Calculated properties

Compound & Symmetry & Case & Theory & Remark & Result \\
\hline
Tl3ErI6 & No. 5 & - & HSE06 & 4f levels left out & calculated band gap including spin-orbit coupling 2.85 eV; calculated smallest same-k valence-to-conduction gap with SOC 3.05 eV \\
CrMnPt14 & P4/mmm & - & r2SCAN + SOC & - & Mn orbital moment for magnetization along the c axis 0.035 μ_B; μ_orb of Mn (spins ∥ [110]) 0.040 μ_B \\
PbTi3O7 & P21/m & interstitial Ti, in the growth that favours it most & r2SCAN with HSE06 band edges & further charges may be stable & formation energy (charge +2, Fermi level at VBM) -1.27 eV \\
YIr2Al9 & No. 141 & Ir-193 Moessbauer spectrometry & r2SCAN & - & QS(Ir) 2.42 mm/s; electric field gradient (EFG) Vzz at iridium nuclei 15.4 ×10²¹ V/m²; iridium electric field gradient (EFG) asymmetry parameter 0.34 \\